DFT results

BiCoS<sub>3</sub> in P4mm, uniaxial strain ∥ [001]: -2% by PET-OMat-S (machine-learned potential) (remark: doubtful: it relaxed to a cell whose proportions differ from the given one's by over 8%) → E(ε) − E(0) 0.866 meV/atom, uniaxial tensile stress (negative in compression) -0.736 GPa
Cs6OBr4 in R-3c, +1.6% biaxial strain in the (0001) plane, other dimensions held by PBE → E(ε) − E(0) 1.342 meV/atom, average in-plane stress (tensile positive) 0.303 GPa
R-diniobium pentoxide, biaxial ε<sub>∥</sub> = +2%, (001) plane by PBE (remark: doubtful) → E(ε) − E(0) 12.89 meV/atom
ordered W<sub>0.5</sub>Mo<sub>0.5</sub>N in P3m1, uniaxial strain ∥ [0001]: +2.25% by MACE-MPA-0 (machine-learned potential) → E(ε) − E(0) 4.874 meV/atom, uniaxial tensile stress (negative in compression) 5.750 GPa
TaNbW<sub>2</sub>Mo<sub>2</sub> in Amm2, biaxial ε<sub>∥</sub> = -1.6%, (100) plane by MACE-MPA-0 (machine-learned potential) → E(ε) − E(0) 15.51 meV/atom, average in-plane stress (tensile positive) -9.519 GPa
trigonal elemental selenium in P3<sub>2</sub>21, +1.6% [11-20] uniaxial strain, lateral dimensions fixed by PBE+D4 → E(ε) − E(0) 0.594 meV/atom, uniaxial tensile stress (negative in compression) 0.543 GPa
TlBr (thallium monobromide), 2D slab, ε<sub>biax</sub> = +0.8% in plane by PET-OMAD-S (machine-learned potential) → E(ε) − E(0) 0.644 meV/atom, mean in-plane 2D stress (positive = tensile) 0.239 N/m
cubic CuTi<sub>2</sub>S<sub>4</sub>, biaxial ε<sub>∥</sub> = -1%, (001) plane by PBE → E(ε) − E(0) 1.565 meV/atom, average in-plane stress (tensile positive) -1.342 GPa
CdTiCl<sub>6</sub>, 2D slab, ε<sub>biax</sub> = +1.6% in plane by PET-OMat-S (machine-learned potential) → E(ε) − E(0) 1.698 meV/atom, mean in-plane 2D stress (positive = tensile) 0.359 N/m
Mn<sub>7</sub>FeNi<sub>8</sub> in Fmmm, uniaxial strain ∥ [100]: -1% by PET-OMat-S (machine-learned potential) (remark: doubtful: it relaxed to a cell whose proportions differ from the given one's by over 8%) → E(ε) − E(0) 0.154 meV/atom, uniaxial tensile stress (negative in compression) -0.408 GPa
Si<sub>6</sub>CGe<sub>5</sub> in P3m1, under biaxial strain of +3% in the (0001) plane, other dimensions fixed by PBEsol (remark: doubtful) → E(ε) − E(0) 21.37 meV/atom
Ag<sub>2</sub>PbGeTe<sub>4</sub> in Ama2, biaxial ε<sub>∥</sub> = -0.8%, (001) plane by AM05 → E(ε) − E(0) 0.516 meV/atom, average in-plane stress (tensile positive) -0.322 GPa
Fe3PtNi8 in Pmmm, +3% biaxial strain in the (001) plane, other dimensions held by EAM (force field) → E(ε) − E(0) 20.55 meV/atom, average in-plane stress (tensile positive) 8.881 GPa
MoSeTe, 2D slab, ε<sub>biax</sub> = +1.5% in plane by RPBE → E(ε) − E(0) 5.207 meV/atom, mean in-plane 2D stress (positive = tensile) 1.590 N/m
SnSi3 in P-4m2, +3% biaxial strain in the (001) plane by PBE → E(ε) − E(0) 15.81 meV/atom, average in-plane stress (tensile positive) 3.418 GPa
NiAl<sub>2</sub> in P2<sub>1</sub>/m, sheared by +3.38% between the [100] and [010] axes by PET-OMat-S (machine-learned potential) → E(ε) − E(0) 1.406 meV/atom, shear component of the stress tensor 0.968 GPa
W7Mo in C2/m, +1.5% biaxial strain in the (001) plane, other dimensions held by PET-OMAD-S (machine-learned potential) → E(ε) − E(0) 13.94 meV/atom, average in-plane stress (tensile positive) 9.201 GPa
CaGaGeH in P3m1, biaxial ε<sub>∥</sub> = +1%, (0001) plane by PBE → E(ε) − E(0) 1.650 meV/atom, average in-plane stress (tensile positive) 1.522 GPa
NaLiTa<sub>2</sub>O<sub>6</sub> in R3, uniaxial strain ∥ [1-100]: -1.5% by PBEsol → E(ε) − E(0) 1.772 meV/atom, uniaxial tensile stress (negative in compression) -3.044 GPa
MgCdGa<sub>4</sub>O<sub>8</sub> in F-43m, uniaxial strain ∥ [110]: +2% by GFN1-xTB (tight binding) → E(ε) − E(0) 1.192 meV/atom, uniaxial tensile stress (negative in compression) 1.636 GPa
LaNdO<sub>3</sub> in P3m1, biaxial ε<sub>∥</sub> = +0.5%, (0001) plane by SevenNet-0+D3(BJ) (machine-learned potential) → E(ε) − E(0) 0.526 meV/atom, average in-plane stress (tensile positive) 1.040 GPa
SnSe<sub>2</sub>O<sub>6</sub> in Pa-3, uniaxial strain ∥ [001]: +0.75% by PET-MAD-S 1.6 (machine-learned potential) → E(ε) − E(0) 0.091 meV/atom, uniaxial tensile stress (negative in compression) 0.237 GPa
hcp elemental iron in P6<sub>3</sub>/mmc, biaxial ε<sub>∥</sub> = +1%, (0001) plane by MEAM (force field) → E(ε) − E(0) 2.007 meV/atom, average in-plane stress (tensile positive) 2.642 GPa
ordered Ni<sub>3</sub>Ge<sub>0.5</sub>Si<sub>0.5</sub> in P4/mmm, biaxial ε<sub>∥</sub> = -2%, (001) plane by PBEsol → E(ε) − E(0) 9.161 meV/atom, average in-plane stress (tensile positive) -7.335 GPa
PdPtSe4O10 in P-1, +2.4% uniaxial strain along [001], other dimensions held by rVV10 → E(ε) − E(0) 1.110 meV/atom, uniaxial tensile stress (negative in compression) 0.966 GPa
GaAlSeS in P3m1, biaxial ε<sub>∥</sub> = -1.2%, (0001) plane by MACE-MPA-0+D3(BJ) (machine-learned potential) → E(ε) − E(0) 2.787 meV/atom, average in-plane stress (tensile positive) -1.651 GPa
In<sub>2</sub>GaAlN<sub>4</sub> in P2<sub>1</sub>, sheared by +4.5% between the [100] and [010] axes by PBEsol → E(ε) − E(0) 5.574 meV/atom, shear component of the stress tensor 3.048 GPa
2H-Si<sub>0.5</sub>Ge<sub>0.5</sub>, -2.25% [1-100] uniaxial strain, lateral dimensions fixed by GFN1-xTB (tight binding) → E(ε) − E(0) 5.104 meV/atom, uniaxial tensile stress (negative in compression) -3.201 GPa
ordered Ge<sub>0.2</sub>Si<sub>0.8</sub>C in I-4m2, biaxial ε<sub>∥</sub> = +1.6%, (001) plane by PBE → E(ε) − E(0) 6.653 meV/atom, average in-plane stress (tensile positive) 6.177 GPa
AuCu<sub>5</sub>I<sub>6</sub> in P3m1, biaxial ε<sub>∥</sub> = -1%, (11-20) plane by GFN1-xTB (tight binding) → E(ε) − E(0) 1.401 meV/atom, average in-plane stress (tensile positive) -0.729 GPa
half-Heusler DyPtBi, under biaxial strain of +3.6% in the (001) plane, other dimensions fixed by MACE-MPA-0 (machine-learned potential) → E(ε) − E(0) 38.81 meV/atom, average in-plane stress (tensile positive) 6.088 GPa
NiAs-type chromium(II) telluride, uniaxial strain ∥ [11-20]: -1% by MACE-MPA-0 (machine-learned potential) → E(ε) − E(0) 0.416 meV/atom, uniaxial tensile stress (negative in compression) -0.568 GPa